Calculated properties

Formula & System & Theory & Remark & Electron barrier (interface that the polarization points away from) [eV] & Electron barrier (interface that the polarization points toward) [eV] & Hole barrier (interface that the polarization points away from) [eV] & Hole barrier (interface that the polarization points toward) [eV] \\
\hline
a shorted capacitor of tetragonal (P4mm) PbTiO3 (001) between Cr(001) electrodes & 16 cation planes thick, ending in TiO2 below and PbO above, bcc Cr strained to fit the film, abrupt single-domain model, polarized toward the top interface & RPBE on r2SCAN+rVV10 geometries & the same calculation in HSE06 missed its lab check; carriers spilled into the film in r2SCAN+rVV10, so barriers and fields reflect a pinned band edge, not the interface & 0.28 & -0.14 & 1.49 & 1.91 \\
a shorted capacitor of polar (Pca21) Hf0.5Zr0.5O2 (001) on Ti-ended TiN(111) and under Ta-ended TaN(111) & 8 cation planes thick, ordered alloy, rock-salt TiN and rock-salt TaN strained to fit the film, abrupt single-domain model, polarization counted from cubic fluorite, polarized away from the top interface & TASK on r2SCAN+rVV10 geometries & the same calculation in HSE06 missed its lab check; an electrode reconstructed; the film became distorted at an interface & 1.26 & 0.46 & 4.05 & 4.85 \\
a shorted capacitor of wurtzite Al0.67Sc0.33N (0001) between Ti-ended TiN(111) electrodes & 8 cation planes thick, ordered alloy with zigzag chains of the rarer cation, rock-salt TiN strained to fit the film, abrupt single-domain model, with Ru in place of the metal of the electrode's first plane at its top interface, polarized toward the top interface & RPBE on r2SCAN+rVV10 geometries & the same calculation in HSE06 missed its lab check; the electrode is strained by up to 5.6% & 0.56 & 1.58 & 2.44 & 1.42 \\
a shorted capacitor of polar (Pca21) Hf0.5Zr0.5O2 (001) between N-ended TiN(111) electrodes & 8 cation planes thick, ordered alloy, rock-salt TiN strained to fit the film, abrupt single-domain model, polarization counted from cubic fluorite & HSE06 band edges on the r2SCAN+rVV10 line-up & this method missed its lab check; an electrode reconstructed & 3.17 & 4.68 & 2.64 & 1.13 \\
short-circuited TiN(111)/Pca2_1-HfO$_{2}$(001)/TiN(111) heterostructure with each electrode terminated by its Ti plane & 8 cation planes thick, rock-salt TiN strained to fit the film, abrupt single-domain model, polarization counted from cubic fluorite, with 1 O added for each outermost cation at its top interface, polarized toward the top interface & TASK on r2SCAN+rVV10 geometries & the same calculation in HSE06 missed its lab check & 1.48 & 1.12 & 4.35 & 4.72 \\
a shorted capacitor of wurtzite Al0.67Sc0.33N (0001) between Mo(110) electrodes & 8 cation planes thick, ordered alloy with zigzag chains of the rarer cation, bcc Mo strained to fit the film, abrupt single-domain model, with Sc in place of all the outermost cations at its top interface, polarized away from the top interface & PBEsol on r2SCAN+rVV10 geometries & the same calculation in HSE06 missed its lab check; carriers spilled into the film in r2SCAN+rVV10, so barriers and fields reflect a pinned band edge, not the interface & -0.45 & 1.35 & 3.44 & 1.64 \\